First-principles data

An indium atom occupying a tungsten lattice site (site 2 of 2) in SnW2NbS8 (No. 156) (1 of 6 replaced) was studied in rVV10, where its average DOS within approximately ±0.4 eV of the Fermi level equals 0.394 states/eV per atom.
InCuAg4 (No. 123) was studied in optPBE-vdW (remark: doubtful), where its average DOS within approximately ±0.4 eV of the Fermi level equals 0.312 states/eV per atom.
An indium atom occupying an antimony lattice site in TiHfSb (No. 129) (1 of 8 replaced) was studied in hybrid DFT (HSE06), where its average DOS within approximately ±0.4 eV of the Fermi level equals 0.460 states/eV per atom.
Fe7Rh (R-3m) was studied in r2SCAN+rVV10, where its average DOS within approximately ±0.4 eV of the Fermi level equals 0.645 states/eV per atom, its spin polarization near the Fermi level equals -52.10 % and its largest on-site spin moment equals 2.892 Bohr magnetons.
Within WC, AuPdTi4 (No. 123) is found to have an average DOS within approximately ±0.4 eV of the Fermi level of 0.785 states/eV per atom.
Within r2SCAN+rVV10, Ga substituting for Sn in HfSnPt2Se8 (P-1) (1 in 4) is found to have an average DOS within approximately ±0.4 eV of the Fermi level of 0.192 states/eV per atom.
NiPtTi6Si8 (No. 6) was studied in SCAN+rVV10, where its average DOS within approximately ±0.4 eV of the Fermi level equals 0.546 states/eV per atom.
Within optB88-vdW, TiHf2N3 (No. 11) is found to have an average DOS within approximately ±0.4 eV of the Fermi level of 0.353 states/eV per atom.